With r2SCAN meta-GGA, we obtain for neutral antisite tungsten on the zirconium sublattice in WZrN2 in P-6m2 (relative to the pure elements, supercell of 32 atoms) a formation energy E_f of 3.39 eV.
With optB88-vdW, we obtain for GaAl5Sr in P4mm an average DOS within approximately ±0.4 eV of the Fermi level of 0.306 states/eV per atom.
Calculations on a (100) slab of Ni2RuW in I-4m2 (7.4 Å thick film) with HSE03 yield a work function φ of 4.65 eV.
Calculations on copper-site beryllium in chalcopyrite copper gallium disulfide (site fraction 1/8) with r²SCAN+rVV10 yield an energy of substitution of 0.58 eV.